DFT results

At the rev-vdW-DF2 level, NbW3 (Immm) (at 6 GPa) shows a density of states within about 0.2 eV of the Fermi level of 0.390 states/eV per atom and a mean Fermi velocity of 7.925 10⁵ m/s.

According to hybrid DFT (HSE06), cubic TiRuAl2 (F-43m, cubic) has a mean electron effective mass of 0.43 electron masses.